Calculated properties

amorphous Ga-Zn mixed oxide with a molar Ga-to-Zn ratio of 1:1, O atom (bonded to 2 Ga and 1 Zn; 3.52 Å from the defect) at interstitial H (charge -1; as H on metal; nearest metals Ga at 1.6 Å, Zn at 2.2 Å, Ga at 2.5 Å, Zn at 2.9 Å and Zn at 3.0 Å) | LAK on r2SCAN geometries (remark: such values missed their lab check; a learned potential made the glass; usually not the lowest form at this charge; the sign means little, as η is near 1) | ¹⁷O NMR quadrupolar coupling parameter C_Q 4.88 MHz
amorphous In-Ga mixed oxide with a molar In-to-Ga ratio of 3:1, O atom (bonded to 3 In and 1 Ga; 3.89 Å from the defect) at an O vacancy holding one H (charge +1; as H on metal; the missing O was bonded to 3 In and 1 Ga; nearest metals In at 2.0 Å, In at 2.1 Å, Ga at 2.1 Å, In at 2.7 Å and Ga at 3.7 Å) | r2SCAN (remark: such values missed their lab check; a learned potential made the glass) | ¹⁷O NMR quadrupolar coupling parameter C_Q 1.48 MHz | quadrupolar asymmetry parameter η$_{Q}$ 0.46
amorphous In-Ga-Zn-O (In:Ga:Zn = 1:4:1), O atom (bonded to 2 Ga and 1 Zn at 1.90 to 2.07 Å), pristine, quenched model 7 | r2SCAN (remark: such values missed their lab check; a learned potential made the glass) | ¹⁷O NMR quadrupolar coupling parameter C_Q 3.88 MHz | quadrupolar asymmetry parameter η$_{Q}$ 0.61
amorphous In-Zn mixed oxide with a molar In-to-Zn ratio of 2:1, O atom (bonded to 3 In and 1 Zn; 3.28 Å from the defect) at two interstitial H from a split H2 (charge 0; as one H on metal and a hydroxyl; the metals nearest to either H are Zn at 1.8 Å, In at 2.0 Å, Zn at 2.5 Å, In at 2.6 Å and In at 2.6 Å) | HSE06 on r2SCAN geometries (remark: such values missed their lab check; a learned potential made the glass) | ¹⁷O NMR quadrupolar coupling parameter C_Q -1.89 MHz
amorphous In-Ga-Zn-O (In:Ga:Zn = 1:3:6), O atom (bonded to 1 In and 2 Ga at 1.84 to 2.14 Å), pristine, quenched model 6 | r2SCAN (remark: such values missed their lab check; a learned potential made the glass) | ¹⁷O NMR quadrupolar coupling parameter C_Q 5.19 MHz | quadrupolar asymmetry parameter η$_{Q}$ 0.29
amorphous Ga-Zn mixed oxide with a molar Ga-to-Zn ratio of 1:2, O atom (neighbours Ga at 1.86 Å (which has 5 O), Zn at 1.96 Å (4 O), Zn at 2.00 Å (3 O); 3.05 Å from the defect) at interstitial H (charge -1; as H on metal; nearest metals Zn at 1.7 Å, Zn at 1.8 Å, Zn at 2.7 Å, Zn at 3.0 Å and Zn at 3.3 Å) | LAK on r2SCAN geometries (remark: such values missed their lab check; a learned potential made the glass; usually not the lowest form at this charge; includes a lasting rearrangement of the glass) | ¹⁷O NMR quadrupolar coupling parameter C_Q -3.93 MHz | quadrupolar asymmetry parameter η$_{Q}$ 0.87
amorphous In-Ga-Zn oxide (In:Ga:Zn = 3:2:1), O atom (bonded to 2 In and 1 Ga; to 2 In, 1 Ga and 1 Zn without the defect; 1.80 Å from the defect) at interstitial H (charge -1; as a hydroxyl; nearest metals Zn at 2.4 Å, Ga at 2.4 Å, Ga at 2.5 Å, Ga at 2.7 Å and In at 2.9 Å) | r2SCAN (remark: such values missed their lab check; a learned potential made the glass; metals trap two of the electrons, and in HSE06 such forms are almost never as stable as charge +1; includes a lasting rearrangement of the glass) | ¹⁷O NMR quadrupolar coupling parameter C_Q -3.75 MHz | quadrupolar asymmetry parameter η$_{Q}$ 0.66
amorphous In-Ga-Zn-O (In:Ga:Zn = 2:1:2), O atom (bonded to 3 In and 1 Zn at 1.99 to 2.26 Å), pristine, quenched model 6 | HSE06 on r2SCAN geometries (remark: such values missed their lab check; a learned potential made the glass) | ¹⁷O NMR quadrupolar coupling parameter C_Q -2.62 MHz
amorphous Ga-Zn mixed oxide with a molar Ga-to-Zn ratio of 2:1, O atom (bonded to 1 Ga and 3 Zn; to 2 Ga and 3 Zn without the defect; 2.43 Å from the defect) at an O vacancy holding two H (charge 0; as two H on metals; the missing O was bonded to 2 Ga and 2 Zn; nearest metals Zn at 1.7 Å, Ga at 2.0 Å, Ga at 2.2 Å, Zn at 2.4 Å and Zn at 3.5 Å) | LAK on r2SCAN geometries (remark: such values missed their lab check; a learned potential made the glass) | ¹⁷O NMR quadrupolar coupling parameter C_Q -2.37 MHz
amorphous In-Ga-Zn oxide (In:Ga:Zn = 2:3:1), O atom (bonded to 2 Ga and 1 Zn; 2.74 Å from the defect) at an O vacancy holding one H (charge -1; as H on metal; the missing O was bonded to 3 In; nearest metals In at 1.8 Å, In at 2.3 Å, In at 2.5 Å, Zn at 2.9 Å and Ga at 3.0 Å) | r2SCAN (remark: such values missed their lab check; a learned potential made the glass; metals trap two of the electrons, and in HSE06 such forms are almost never as stable as charge +1) | ¹⁷O NMR quadrupolar coupling parameter C_Q 4.68 MHz | quadrupolar asymmetry parameter η$_{Q}$ 0.50
amorphous In-Ga-Zn-O (In:Ga:Zn = 2:1:3), O atom (bonded to 1 In, 1 Ga and 2 Zn; 2.86 Å from the defect) at an O vacancy holding two H (charge +2; as one H on metal and a hydroxyl; the missing O was bonded to 3 In and 1 Zn; nearest metals In at 2.0 Å, Zn at 2.3 Å, In at 2.4 Å, In at 2.8 Å and Zn at 2.8 Å) | r2SCAN (remark: such values missed their lab check; a learned potential made the glass) | ¹⁷O NMR quadrupolar coupling parameter C_Q -1.85 MHz | quadrupolar asymmetry parameter η$_{Q}$ 0.41
amorphous Ga-Zn oxide (Ga:Zn = 5:1), O atom (bonded to 2 Ga and 1 Zn at 1.80 to 1.92 Å), defect-free, quenched sample 3 | r2SCAN (remark: such values missed their lab check; a learned potential made the glass) | ¹⁷O NMR quadrupolar coupling parameter C_Q 5.32 MHz | quadrupolar asymmetry parameter η$_{Q}$ 0.28
amorphous In-Ga mixed oxide with a molar In-to-Ga ratio of 2:1, O atom (bonded to 1 In and 2 Ga; 2.08 Å from the defect) at an O vacancy (charge +2; the missing O was bonded to 2 In and 1 Ga; nearest metals Ga at 1.9 Å, In at 2.5 Å, In at 2.8 Å, In at 3.2 Å and In at 3.6 Å) | LAK on r2SCAN geometries (remark: such values missed their lab check; a learned potential made the glass; includes a lasting rearrangement of the glass) | ¹⁷O NMR quadrupolar coupling parameter C_Q 5.40 MHz
amorphous In-Ga mixed oxide with a molar In-to-Ga ratio of 1:5, O atom (bonded to 1 In and 2 Ga; 3.91 Å from the defect) at interstitial H (charge +1; as a hydroxyl; nearest metals Ga at 2.3 Å, Ga at 2.6 Å, Ga at 2.8 Å, Ga at 2.8 Å and Ga at 2.8 Å) | HSE06 on r2SCAN geometries (remark: such values missed their lab check; a learned potential made the glass) | ¹⁷O NMR quadrupolar coupling parameter C_Q 7.00 MHz
amorphous In-Ga-Zn-O (In:Ga:Zn = 5:1:6), O atom (bonded to 4 Zn; 2.63 Å from the defect) at interstitial H (charge -1; as H on metal; nearest metals Zn at 1.7 Å, Zn at 1.9 Å, In at 2.3 Å, Zn at 2.5 Å and Zn at 3.1 Å) | LAK on r2SCAN geometries (remark: such values missed their lab check; a learned potential made the glass; usually not the lowest form at this charge; includes a lasting rearrangement of the glass) | ¹⁷O NMR quadrupolar coupling parameter C_Q 1.78 MHz
amorphous In-Zn mixed oxide with a molar In-to-Zn ratio of 1:2, O atom (bonded to 4 Zn; 3.03 Å from the defect) at interstitial H (charge -1; as a hydroxyl; nearest metals Zn at 2.2 Å, Zn at 2.5 Å, Zn at 2.6 Å, In at 2.8 Å and In at 2.9 Å) | HSE06 on r2SCAN geometries (remark: such values missed their lab check; a learned potential made the glass; it may ionize in a larger cell; metals trap two of the electrons, and in HSE06 such forms are almost never as stable as charge +1) | ¹⁷O NMR quadrupolar coupling parameter C_Q 1.85 MHz
amorphous In-Zn mixed oxide with a molar In-to-Zn ratio of 1:3, O atom (bonded to 4 Zn; 3.68 Å from the defect) at interstitial H (charge +1; as a hydroxyl; nearest metals Zn at 2.4 Å, In at 2.5 Å, Zn at 2.5 Å, In at 2.6 Å and Zn at 3.0 Å) | LAK on r2SCAN geometries (remark: such values missed their lab check; a learned potential made the glass; the sign means little, as η is near 1) | ¹⁷O NMR quadrupolar coupling parameter C_Q -1.05 MHz
amorphous Ga-Zn mixed oxide with a molar Ga-to-Zn ratio of 1:5, O atom (bonded to 1 Ga and 3 Zn at 1.85 to 2.40 Å), pristine, quenched model 5 | HSE06 on r2SCAN geometries (remark: such values missed their lab check; a learned potential made the glass) | ¹⁷O NMR quadrupolar coupling parameter C_Q 3.70 MHz
amorphous In-Zn oxide (In:Zn = 1:1), O atom (bonded to 2 In and 2 Zn; 2.70 Å from the defect) (the higher in coupling of 2 such) at an O vacancy with one H 4.6 Å away (charge -1; as H on metal; the missing O was bonded to 3 In and 1 Zn; the metals nearest to the vacant site are In at 1.7 Å, In at 2.3 Å, In at 2.5 Å, In at 2.5 Å and Zn at 3.5 Å) | LAK on r2SCAN geometries (remark: such values missed their lab check; a learned potential made the glass; it may ionize in a larger cell; metals trap two of the electrons, and in HSE06 such forms are almost never as stable as charge +1) | ¹⁷O NMR quadrupolar coupling parameter C_Q -1.53 MHz
amorphous In-Ga mixed oxide with a molar In-to-Ga ratio of 1:2, O atom (bonded to 1 In and 2 Ga; 3.81 Å from the defect) at interstitial H (charge +1; as a hydroxyl; nearest metals Ga at 2.5 Å, In at 2.6 Å, Ga at 2.6 Å, In at 2.7 Å and In at 2.9 Å) | HSE06 on r2SCAN geometries (remark: such values missed their lab check; a learned potential made the glass) | ¹⁷O NMR quadrupolar coupling parameter C_Q 5.10 MHz
amorphous In-Zn oxide (In:Zn = 5:1), O atom (bonded to 1 In and 3 Zn; 3.07 Å from the defect) at an O vacancy (charge +2; the missing O was bonded to 1 In and 2 Zn; nearest metals Zn at 2.0 Å, Zn at 2.1 Å, In at 2.3 Å, Zn at 3.2 Å and In at 3.6 Å) | HSE06 on r2SCAN geometries (remark: such values missed their lab check; a learned potential made the glass) | ¹⁷O NMR quadrupolar coupling parameter C_Q -3.34 MHz
amorphous In-Ga-Zn-O (In:Ga:Zn = 3:1:2), O atom (bonded to 3 In and 1 Ga; 3.21 Å from the defect) at an O vacancy holding one H (charge -1; as H on metal; the missing O was bonded to 1 In and 2 Zn; nearest metals Zn at 1.8 Å, In at 1.9 Å, Zn at 1.9 Å, In at 3.1 Å and Ga at 3.5 Å) | LAK on r2SCAN geometries (remark: such values missed their lab check; a learned potential made the glass; it may ionize in a larger cell; metals trap two of the electrons, and in HSE06 such forms are almost never as stable as charge +1) | ¹⁷O NMR quadrupolar coupling parameter C_Q -2.65 MHz
amorphous In-Ga-Zn-O (In:Ga:Zn = 1:3:2), O atom (bonded to 2 Ga and 1 Zn at 1.85 to 1.93 Å), pristine, quenched model 8 | r2SCAN (remark: such values missed their lab check; a learned potential made the glass) | ¹⁷O NMR quadrupolar coupling parameter C_Q 4.79 MHz | quadrupolar asymmetry parameter η$_{Q}$ 0.38
non-crystalline Ga$_{2}$O$_{3}$, O atom (bonded to 3 Ga at 1.84 to 2.01 Å), pristine, quenched model 6 | r2SCAN (remark: such values missed their lab check; a learned potential made the glass) | ¹⁷O NMR quadrupolar coupling parameter C_Q 6.08 MHz | quadrupolar asymmetry parameter η$_{Q}$ 0.17